First-principles data

splitting of RuO(CH2CHCHCH2)* into co-products RuO* and CH2CHCHCH2* on the (10-15) face of ruthenium by rev-vdW-DF2 (remark: this method puts whole depositions too far uphill; a bond is so stretched that an adsorbate may be little more than its pieces) -> reaction energy with each species adsorbed separately -0.62 eV